## tetragonal Ca2PtH4 (space group I4/mmm)
r²SCAN results
conduction-band effective mass: 0.18 m₀

## TiSi4C5 (space group P3m1)
r2SCAN+D3(BJ) results
conduction-band effective mass: 1.03 m₀

## cubic LiZrPdIn (space group F-43m)
WC results
conduction-band effective mass: 0.85 m₀

## hexagonal LaFI2 (space group P63/mmc)
OFR2 results
conduction-band effective mass: 1.40 m₀

## orthorhombic Al3P2As (space group Pmn21)
LDA results
remark: doubtful
conduction-band effective mass: 0.31 m₀

## ZrPbO4 (space group I-4m2)
r²SCAN results
conduction-band effective mass: 0.54 m₀

## LaBiO2Cl2 (space group P4mm)
HSE results
conduction-band effective mass: 0.33 m₀

## Rb4ClBr3 (space group Pm-3m)
vdW-DF2 results
conduction-band effective mass: 0.38 m₀

## tetragonal Cs2CdGeS4 (space group I-4)
GGA-PBEsol results
conduction-band effective mass: 0.41 m₀

## tetragonal SnBiO2I (space group I4mm)
r2SCAN+rVV10 results
conduction-band effective mass: 0.26 m₀

## hexagonal LiY2C3O9F (space group P-6m2)
GGA-PBEsol results
remark: doubtful
conduction-band effective mass: 1.81 m₀

## Ag2In2SSe3 (space group C2)
r2SCAN+rVV10 results
conduction-band effective mass: 0.09 m₀

## BeAg2SiTe4 (space group I-4)
LDA results
remark: doubtful
conduction-band effective mass: 0.10 m₀

## In4GaAl3Sb8 (space group P-4m2)
TASK results
conduction-band effective mass: 0.08 m₀

## rhombohedral CsAgBr2 (space group R-3m)
LDA results
conduction-band effective mass: 0.28 m₀

## trigonal CsCdTlCl6 (space group P312)
optB88-vdW results
conduction-band effective mass: 0.98 m₀

## orthorhombic Ca2CdO3 (space group Immm)
GGA-PBEsol results
conduction-band effective mass: 0.34 m₀

## monoclinic ScSb3Se4TeS (space group Pm)
r2SCAN+D3(BJ) results
conduction-band effective mass: 0.45 m₀

## orthorhombic LaMoN3 (space group Pmc21)
r²SCAN results
conduction-band effective mass: 0.60 m₀

## orthorhombic Cs2InSb (space group Amm2)
r²SCAN results
remark: doubtful
conduction-band effective mass: 0.52 m₀

## trigonal MgHgZn2Te4 (space group P3m1)
GLLB-SC results
conduction-band effective mass: 0.09 m₀

## monoclinic Sr6As3ICl2 (space group C2/m)
GGA-PBEsol results
remark: doubtful
conduction-band effective mass: 0.42 m₀

## Ba2GeO4 (space group Fddd)
SCAN+rVV10 results
conduction-band effective mass: 0.40 m₀

## CsRbCdSnCl6 (space group R3)
GGA-PBEsol results
conduction-band effective mass: 0.35 m₀

## tetragonal Sr2PtH4 (space group I4/mmm)
r²SCAN results
conduction-band effective mass: 0.39 m₀

## rhombohedral Li4SrAs2 (space group R-3m)
LDA results
conduction-band effective mass: 0.37 m₀

## tetragonal CsLiSe (space group P4/nmm)
LDA results
remark: doubtful
conduction-band effective mass: 0.57 m₀

## trigonal CdZn2Se2Te (space group P3m1)
r²SCAN results
conduction-band effective mass: 0.09 m₀

## Sr3S2Se (space group P-3m1)
GGA-PBEsol results
conduction-band effective mass: 0.39 m₀

## orthorhombic Y4Se3SCl4 (space group Fmm2)
r2SCAN+D3(BJ) results
remark: doubtful
conduction-band effective mass: 1.49 m₀

## K2PtF4Cl2 (space group I4/mmm)
optB88-vdW results
conduction-band effective mass: 0.68 m₀

## monoclinic MgMn3OTe3 (space group C2)
r²SCAN results
conduction-band effective mass: 0.44 m₀